Crystal & Case & Theory & Remark & Result \\
\hline
hydrogen-terminated silicon (111) with one hydrogen atom on each outermost silicon atom & surface Si atom (bonded to 3 Si, and to Mo of the adsorbate; level with the adsorbate-free surface's top heavy atom) beside the adsorbed product of the step Si-H* + MoO2Cl2 → Si-MoO2Cl* + HCl, coverage 0.87 per nm² & HSE06 ΔSCF on r2SCAN+rVV10 geometries & its lab check passed, but had no case like this; the product may have lower forms & BE(Si 2p3/2) relative to E_vac of the surface prior to adsorption (single-line experimental calibration) 104.12 eV; ΔBE(Si 2p3/2) vs. the substrate peak 0.05 eV \\
CH3-terminated amorphous SiO2 (4.1 Si-CH3 nm⁻²) & surface Si atom (bonded to 3 O, and to O of the adsorbate; 1.5 Å below the adsorbate-free surface's top heavy atom) beside reacted acetone (turned into C4H9O (with CH3 from the slab, on Si)), coverage 0.69 per nm² & r2SCAN ΔSCF on r2SCAN+rVV10 geometries & its lab check passed, but had no case like this; one small patch, and a learned potential made the glass; other products may be lower & BE(Si 2p3/2) relative to E_vac of the surface prior to adsorption (single-line experimental calibration) 107.80 eV; ΔBE(Si 2p3/2) vs. the substrate peak -0.29 eV; Si 2p3/2 BE shift from the substrate line (initial-state part only) -0.29 eV; ΔBE_final(Si 2p3/2) vs. substrate peak 0.00 eV \\